First-principles data

Fe$_5$Rh(100) slab (space group C2/m, #12), 12.9 Å thick by r2SCAN+rVV10 → magnetization M 2.6 μ_B/atom
TiPd$_3$Zn$_2$(101) slab (space group P4/mmm, #123), 11.0 Å thick by DFT (LDA) → magnetization M 0.0 μ_B/atom
HoAu$_2$(001) slab (space group I4/mmm, #139), 4.5 Å thick by WC → magnetization M 1.2 μ_B/atom
Hf$_2$VSnSe$_8$ (space group P2/m, #10) by r2SCAN+D3(BJ) (remark: not the ground state; doubtful) → magnetization M 0.1 μ_B/atom